Sr3La4O9 (Cc) was studied in r2SCAN, where its ε∞ equals 4.20, its vibrational part of the static dielectric constant equals 22.8, its refractive index equals 2.05, its birefringence magnitude equals 0.013, its optical reflectivity at photon energies below Eg equals 0.118 and its electronic dipole polarizability equals 32.1 Å³ per formula unit.
Within HSE06, LiCaUF8 (I-4) is found to have an ε∞ of 2.31, a refractive index of 1.52, a birefringence magnitude of 0.032, an optical reflectivity at photon energies below Eg of 0.043 and an electronic dipole polarizability of 10.8 Å³ per formula unit.
Within r2SCAN and r2SCAN+rVV10, CsAuS (Cmcm) is found to have an ε∞ of 4.30, a vibrational part of the static dielectric constant of 3.12, a refractive index of 2.07, a birefringence magnitude of 0.460, an optical reflectivity at photon energies below Eg of 0.122 and an electronic dipole polarizability of 12.1 Å³ per formula unit.
Within HSE06, Ba2Cu(AsO4)2 (C2/m) is found to have an ε∞ of 2.81, a refractive index of 1.68, a birefringence magnitude of 0.071, an optical reflectivity at photon energies below Eg of 0.064 and an electronic dipole polarizability of 20.1 Å³ per formula unit.
BaSr7Ti8O24 (Pm-3m) was studied in r2SCAN (remark: has imaginary modes), where its ε∞ equals 5.69, its refractive index equals 2.39, its birefringence magnitude equals 0.000, its optical reflectivity at photon energies below Eg equals 0.168, its electronic dipole polarizability equals 70.1 Å³ per formula unit and its highest longitudinal-optic (LO) polar mode frequency equals 769 cm-1.
YGaIrO6 (P-31c) was studied in HSE06, where its ε∞ equals 6.04, its refractive index equals 2.46, its birefringence magnitude equals 0.288, its optical reflectivity at photon energies below Eg equals 0.178 and its electronic dipole polarizability equals 16.3 Å³ per formula unit.
Within r2SCAN+U and HSE06, Ba3BiFe2O8 (P-3m1) (remark: has imaginary modes) is found to have an ε∞ of 5.29, a refractive index of 2.30, a birefringence magnitude of 0.051, an optical reflectivity at photon energies below Eg of 0.155, an electronic dipole polarizability of 32.9 Å³ per formula unit and a highest longitudinal-optic (LO) polar mode frequency of 832 cm-1.
Within HSE06, half-Heusler YPdSb (F-43m) is found to have an ε∞ of 14.5, a refractive index of 3.80, a birefringence magnitude of 0.000, an optical reflectivity at photon energies below Eg of 0.340 and an electronic dipole polarizability of 13.9 Å³ per formula unit.
Within r2SCAN and r2SCAN+rVV10, Ba4SnP4 (P4_2/nmc) is found to have an ε∞ of 7.83, a vibrational part of the static dielectric constant of 11.7, a refractive index of 2.80, a birefringence magnitude of 0.005, an optical reflectivity at photon energies below Eg of 0.224 and an electronic dipole polarizability of 49.0 Å³ per formula unit.
Ba5Bi3F (I4/mcm) was studied in r2SCAN and r2SCAN+rVV10, where its ε∞ equals 10.1, its vibrational part of the static dielectric constant equals 14.0, its refractive index equals 3.18, its birefringence magnitude equals 0.224, its optical reflectivity at photon energies below Eg equals 0.272 and its electronic dipole polarizability equals 63.3 Å³ per formula unit.
Within HSE06, Na5ReO6 (C2/m) is found to have an ε∞ of 3.22, a refractive index of 1.79, a birefringence magnitude of 0.023, an optical reflectivity at photon energies below Eg of 0.081 and an electronic dipole polarizability of 14.4 Å³ per formula unit.
Nb4VO12 (P1) was studied in r2SCAN+U and HSE06, where its ε∞ equals 4.96, its vibrational part of the static dielectric constant equals 32.2, its refractive index equals 2.23, its birefringence magnitude equals 0.075, its optical reflectivity at photon energies below Eg equals 0.145 and its electronic dipole polarizability equals 29.2 Å³ per formula unit.
TlBiSe2 (R-3m) was studied in r2SCAN and r2SCAN+rVV10, where its ε∞ equals 16.6, its vibrational part of the static dielectric constant equals 68.3, its refractive index equals 4.08, its birefringence magnitude equals 0.105, its optical reflectivity at photon energies below Eg equals 0.367 and its electronic dipole polarizability equals 23.6 Å³ per formula unit.
Within r2SCAN, Ag2CrO4 (Pnma) is found to have an ε∞ of 6.24, a vibrational part of the static dielectric constant of 5.40, a refractive index of 2.50, a birefringence magnitude of 0.111, an optical reflectivity at photon energies below Eg of 0.183 and an electronic dipole polarizability of 14.6 Å³ per formula unit.
Ca2Bi (I4/mmm) was studied in HSE06, where its ε∞ equals 11.9, its refractive index equals 3.46, its birefringence magnitude equals 0.064, its optical reflectivity at photon energies below Eg equals 0.304 and its electronic dipole polarizability equals 18.3 Å³ per formula unit.
ZnScMo3O8 (Cc) was studied in HSE06, where its ε∞ equals 5.57, its refractive index equals 2.36, its birefringence magnitude equals 0.540, its optical reflectivity at photon energies below Eg equals 0.164 and its electronic dipole polarizability equals 22.7 Å³ per formula unit.